Formula	System	Theory	Remark	Result
Ge (Fd-3m) substitutionally doped with 1.4×10²¹ cm⁻³ As (3.12 at.%)	periodic array of neutral dopants, at the undoped r2SCAN lattice, site symmetry -43m	DFT-r2SCAN	not checked against measurements	mean nearest-neighbour distance of arsenic 2.506 Å; displacement of the As atom from its ideal lattice site 0.00 Å; mean radius R_1 of the replaced atom's first coordination shell in the dopant-free host 2.458 Å
As-doped 2H-WS2 (P63/mmc) with 1.56% of S sites substituted (5.7×10²⁰ cm⁻³)	bulk layered crystal, periodic array of neutral dopants, at the undoped r2SCAN+rVV10 lattice, site symmetry 3m	r2SCAN+rVV10	not checked against measurements	mean nearest-neighbour distance of arsenic 2.540 Å; displacement of the As atom from its ideal lattice site 0.19 Å; mean radius R_1 of the replaced atom's first coordination shell in the dopant-free host 2.409 Å
Si3Ge (P-4m2) with As on 4.17% of the Si sites (1.5×10²¹ cm⁻³)	ordered alloy, periodic array of neutral dopants, site beside 2 Si and 2 Ge, at the undoped r2SCAN lattice, site symmetry mm2	DFT-r2SCAN	not checked against measurements; another form is close in energy, and other methods may prefer it	mean nearest-neighbour distance of arsenic 2.458 Å; shortest distance from As to an atom in its first coordination shell 2.426 Å; longest first-neighbour distance around the arsenic atom 2.489 Å; displacement of the As atom from its ideal lattice site 0.01 Å; mean radius R_1 of the replaced atom's first coordination shell in the dopant-free host 2.379 Å
Ge (Fd-3m) doped with 1.85 at.% substitutional As (8.1×10²⁰ cm⁻³)	periodic array of neutral dopants, at the undoped r2SCAN lattice, site symmetry -43m	DFT-r2SCAN	not checked against measurements	mean nearest-neighbour distance of arsenic 2.504 Å; displacement of the As atom from its ideal lattice site 0.00 Å; mean radius R_1 of the replaced atom's first coordination shell in the dopant-free host 2.458 Å
As-doped 2H-WS2 (P63/mmc) with 2.08% of S sites substituted (7.7×10²⁰ cm⁻³)	bulk layered crystal, periodic array of neutral dopants, at the undoped r2SCAN+rVV10 lattice, site symmetry 3m	r2SCAN+rVV10	not checked against measurements	mean nearest-neighbour distance of arsenic 2.537 Å; displacement of the As atom from its ideal lattice site 0.19 Å; mean radius R_1 of the replaced atom's first coordination shell in the dopant-free host 2.409 Å
Si (Fd-3m) doped with 1.56 at.% substitutional As (7.7×10²⁰ cm⁻³)	periodic array of neutral dopants, at the undoped r2SCAN lattice, site symmetry -43m	DFT-r2SCAN	not checked against measurements	mean nearest-neighbour distance of arsenic 2.425 Å; displacement of the As atom from its ideal lattice site 0.00 Å; mean radius R_1 of the replaced atom's first coordination shell in the dopant-free host 2.357 Å
heavily arsenic-doped 3C-SiC (F-43m, doping concentration 3.0×10²¹ cm⁻³, 6.25% Si-site substitution)	periodic array of neutral dopants, at the undoped r2SCAN lattice, site symmetry -43m	DFT-r2SCAN	not checked against measurements	mean nearest-neighbour distance of arsenic 1.930 Å; displacement of the As atom from its ideal lattice site 0.00 Å; mean radius R_1 of the replaced atom's first coordination shell in the dopant-free host 1.887 Å
Ge (Fd-3m) doped with 0.781 at.% substitutional As (3.4×10²⁰ cm⁻³)	periodic array of neutral dopants, at the undoped r2SCAN lattice, site symmetry -43m	DFT-r2SCAN	not checked against measurements	mean nearest-neighbour distance of arsenic 2.503 Å; displacement of the As atom from its ideal lattice site 0.00 Å; mean radius R_1 of the replaced atom's first coordination shell in the dopant-free host 2.458 Å